Calculated properties

At the r2SCAN+rVV10 level, Au2Rb6ICl3 (C2/m, #12) shows a volume of 38.9 Å³ per atom.